Calculated properties

non-crystalline In–Ga–Zn oxide with [In]:[Ga]:[Zn] = 1:4:1, Ga atom (bonded to 5 O at 1.85 to 2.04 Å), defect-free, quenched sample 1 / LAK on r2SCAN geometries (remark: such values missed their lab check; a learned potential made the glass) / C_Q(⁷¹Ga): -19.9 MHz
Si(110) surface with all other sites capped by H, band of the bend of H bonded to Ge and Si (mixed with the bend of SiH bonded to three Si; the lower in wavenumber of 2 such; one mode per cell) at the reacting site after the step GeH3* → GeH* + H2(g) (at two bonded surface atoms (Si-GeH3 and Si-H)), 1.3 nm² cell / PBEsol (remark: not checked against measurements; the product may have lower forms; rough, from few k-points) / in-plane infrared intensity Ix + Iy per cell: 530 km/mol
gas-phase reaction SiBr4 + NH3 → SiBr3(NH2) + HBr / transition-state theory on CCSD(T)//PBE0-D3(BJ) (remark: not checked against measurements; the barrier from the reactants' complex may be much higher) / common logarithm of the pseudo-unimolecular rate constant in s⁻¹ at 200 °C with the co-reactant at 100 Pa: -4.2 / common logarithm of the pseudo-unimolecular rate constant in s⁻¹ at 300 °C with the co-reactant at 100 Pa: -3.0 / common logarithm of the pseudo-unimolecular rate constant in s⁻¹ at 400 °C with the co-reactant at 100 Pa: -2.2
gaseous Zn(Me-amd)2, name: bis(N,N'-dimethylacetamidinato)zinc / ωB97M-V without VV10//ωB97X-D3(BJ) (remark: not checked against measurements) / α_iso (static, electronic): 23.5 Å^3